DFT results

r2SCAN predicts that AlCuPtRh (F4̄3m, #216) has a modulus of rigidity (G) of 80.2 GPa, an elastic modulus of 214 GPa, a Poisson's coefficient ν of 0.34, a theoretical density of 12.1 g/cm³, an inverse volume compressibility of 217 GPa and an elastic anisotropy (universal index) of 1.2. r2SCAN gives AsCaGa (Pnma, #62) a modulus of rigidity (G) of 28.9 GPa, an elastic modulus of 73.1 GPa, a Poisson's coefficient ν of 0.26, a theoretical density of 4.38 g/cm³, an inverse volume compressibility of 50.8 GPa and an elastic anisotropy (universal index) of 0.26. r2SCAN gives Na2Sn2Ge2O7 (P-3) a modulus of rigidity (G) of 28.9 GPa, an elastic modulus of 73.1 GPa, a Poisson's coefficient ν of 0.27, a theoretical density of 4.62 g/cm³, an inverse volume compressibility of 50.8 GPa and an elastic anisotropy (universal index) of 0.98. r2SCAN+U gives Zn2VO4 (Imma) a modulus of rigidity (G) of 62.6 GPa, an elastic modulus of 168 GPa, a Poisson's coefficient ν of 0.35, a theoretical density of 5.52 g/cm³, an inverse volume compressibility of 181 GPa and an elastic anisotropy (universal index) of 0.61. In experiments on Zn2VO4 (Fd-3m), the density is 5.2 g/cm³. r2SCAN+rVV10 gives C₄H₆S₄ (P2₁/c, #14) a modulus of rigidity (G) of 6.3 GPa, an elastic modulus of 16.4 GPa, a Poisson's coefficient ν of 0.29, a theoretical density of 1.73 g/cm³, an inverse volume compressibility of 12.7 GPa and an elastic anisotropy (universal index) of 3.0. r2SCAN gives Ag₅InSr (I4̄m2, #119) a modulus of rigidity (G) of 21.3 GPa, an elastic modulus of 58.2 GPa, a Poisson's coefficient ν of 0.36, a theoretical density of 8.39 g/cm³, an inverse volume compressibility of 71.0 GPa and an elastic anisotropy (universal index) of 0.70. r2SCAN predicts that Ga₃Tb (Pm3̄m, #221) has a modulus of rigidity (G) of 42.6 GPa, an elastic modulus of 107 GPa, a Poisson's coefficient ν of 0.26, a theoretical density of 7.99 g/cm³, an inverse volume compressibility of 74.3 GPa and an elastic anisotropy (universal index) of 0.00. r2SCAN+U gives MnSnTeO6 (P321) a modulus of rigidity (G) of 65.8 GPa, an elastic modulus of 173 GPa, a Poisson's coefficient ν of 0.31, a theoretical density of 6.10 g/cm³, an inverse volume compressibility of 150 GPa and an elastic anisotropy (universal index) of 0.17.